Computed values

r2SCAN+U and HSE06 gives Zn2FeWO6 [P1] a strongest infrared line of 382 cm-1, a strongest infrared line's intensity of 1233 km/mol, a total infrared intensity of 10165 km/mol and a highest polar longitudinal frequency of 837 cm-1.
r2SCAN meta-GGA gives Ge3Si2O(PO4)6 [P-31c] (at 600 K) a lattice thermal conductivity (a) of 1.8 W/(m K), a lattice thermal conductivity (b) of 1.8 W/(m K) and a lattice thermal conductivity (c) of 1.9 W/(m K).
HSE06+SOC predicts that holes in the valence band of ordered W0.75Mo0.25S2 [P-6m2] has a Seebeck coefficient at 900 K (doping 1e+18 per cm³) of 582 μV/K, a Seebeck coefficient at 900 K (doping 1e+19 per cm³) of 386 μV/K, a Seebeck coefficient at 900 K (doping 1e+20 per cm³) of 202 μV/K and a Seebeck coefficient at 900 K (doping 1e+21 per cm³) of 88 μV/K.
r2SCAN meta-GGA predicts that HfZr2Ni4Sb4 [I-42m] has an electron Frohlich coupling of 0.219, an electron polaron binding of 6.6 meV, an electron polaron mass of 0.92 m_e and a mean longitudinal polar phonon of 30 meV.
r2SCAN meta-GGA predicts that CaMgSnO4 [Imma] (temp. 600 K) has a cubic forces at classical thermal displacements percent of harmonic of 23, a four phonon percent of heat carrying phonons scattering of 7 and a tunnelling percent of conductivity of 17.
r2SCAN meta-GGA gives BaSrBiSbO6 [R3] a strongest infrared line of 322 cm-1, a strongest infrared line's intensity of 2288 km/mol, a total infrared intensity of 10306 km/mol and a highest polar longitudinal frequency of 681 cm-1.
r2SCAN+rVV10 predicts that indium(III) chloride (InCl3) [C2/m] has a mean phonon frequency (In) of 130 cm-1 and a mean phonon frequency (Cl) of 181 cm-1.
r2SCAN+rVV10 gives Ba3Bi2Te2S4 [R-3m] a highest phonon frequency of 266 cm-1, a highest longitudinal phonon frequency at gamma of 266 cm-1, a mean phonon frequency of 118 cm-1, a Debye temperature of the mean phonon frequency of 226 K, a widest phonon gap of 0 cm-1 and a zero point energy of 21.9 meV/atom.